First-principles data

AlMgKSb2 (space group C2/m) | r²SCAN+rVV10 | m*_DOS (electrons): 0.87 mₑ | conduction band effective density of states Nc at room temperature: 2e+19 per cm³ | splitting between the lowest and second-lowest conduction bands: 0.08 eV | effective mass of a hole (m*h): 0.64 mₑ | valence-band density-of-states effective mass: 2.8 mₑ | VB effective density of states at room temperature: 1.2e+20 per cm³
Cu5AgF12 (space group P-1) | r²SCAN | 24 component of the elastic stiffness tensor in Voigt notation: -0.4 GPa | 25 component of the elastic stiffness tensor in Voigt notation: -3.4 GPa | 26 component of the elastic stiffness tensor in Voigt notation: -0.3 GPa | 34 component of the elastic stiffness tensor in Voigt notation: 1.1 GPa | 35 component of the elastic stiffness tensor in Voigt notation: -11.6 GPa | 36 component of the elastic stiffness tensor in Voigt notation: -5.6 GPa
Y2ScMg (space group P4/mmm) | r²SCAN | cell volume per atom: 28.6 Å^3/atom
SnCu2Tl2S4 (space group Ibam) | r²SCAN | centre of gravity of the occupied Sn 5s states with respect to the top of the valence band: -9.10 eV | Sn 5p PDOS per atom integrated over occupied states: 2.0 | S 3p PDOS per atom integrated over occupied states: 4.7 | centre of gravity of the occupied S 3p states with respect to the top of the valence band: -3.44 eV
CaSn3(P2O7)2 (space group P21/c) | r²SCAN | principal EFG component Vzz at the Ca site: -4.55 ×10²¹ V/m² | Ca-site field-gradient asymmetry parameter: 0.57 | modulus of the calcium nuclear quadrupole coupling e²Qq/h: 4.49 MHz | highest zero-field quadrupole resonance frequency of the Ca nuclei: 0.930 MHz
PbTlI2Cl (space group Cmcm) | HSE06 | calculated bandgap energy: 3.11 eV
Co3CrTa2 (space group R-3m) | r²SCAN | average net Bader charge per Ta atom: 0.86 e | average net Bader charge per Cr atom: 0.20 e | average net Bader charge per Co atom: -0.64 e
Sn4GaTe5 (space group Immm) | r²SCAN+rVV10 | Ga 4s PDOS per atom integrated over occupied states: 1.7 | gallium 4s band centre (filled states only, Fermi level at zero): -4.69 eV | Ga 4p PDOS per atom integrated over occupied states: 1.5 | Sn 5s PDOS per atom integrated over occupied states: 1.8 | tin 5s band centre (filled states only, Fermi level at zero): -6.27 eV | Sn 5p PDOS per atom integrated over occupied states: 2.0
VZnEu2O2S2 (space group P3m1) | r²SCAN | cell volume per atom: 18.5 Å^3/atom
Ir6LaGe6 (space group P6/mmm) | r²SCAN | principal EFG component Vzz at the La site: -7.17 ×10²¹ V/m² | La-site field-gradient asymmetry parameter: 0.00 | modulus of the lanthanum nuclear quadrupole coupling e²Qq/h: 35.7 MHz | highest zero-field quadrupole resonance frequency of the La nuclei: 7.66 MHz
SnZnRhLi (space group F-43m) | r²SCAN | unscreened intraband plasma energy: 7.26 eV | first (lowest) plasmon energy: 12.86 eV | plasmonic quality factor −ε1/ε2 at 633 nm: 0.08 | solar absorptivity of the opaque material: 33 % | luminous transmittance T_lum for a 10 nm thin film: 43 % | average interband contribution to Im(ε) in the 800–2500 nm range: 10
Dy2BiO2 (space group I4/mmm) | r²SCAN | interband part of Im ε(ω) at a photon energy of 3 eV: 1.4 | interband part of Im ε(ω) at a photon energy of 5 eV: 9.0
Rb5Se3 (space group I4/m) | r²SCAN+rVV10 | energy offset between the first and second valence bands: 0.00 eV
AuTlH2Cl8 (space group P-1) | r²SCAN+rVV10 | electron effective mass m*: 2.20 mₑ
Pd3CoY4 (space group Pmm2) | r²SCAN | 11 component of the elastic stiffness tensor in Voigt notation: 100 GPa | 12 component of the elastic stiffness tensor in Voigt notation: 69.9 GPa | 13 component of the elastic stiffness tensor in Voigt notation: 51.9 GPa | 22 component of the elastic stiffness tensor in Voigt notation: 111 GPa | 23 component of the elastic stiffness tensor in Voigt notation: 78.6 GPa | 33 component of the elastic stiffness tensor in Voigt notation: 126 GPa
La8As3Se4 (space group C2/m) | r²SCAN+rVV10 | arsenic 4p band centre (filled states only, Fermi level at zero): -2.59 eV | Se 4p PDOS per atom integrated over occupied states: 4.4 | selenium 4p band centre (filled states only, Fermi level at zero): -4.27 eV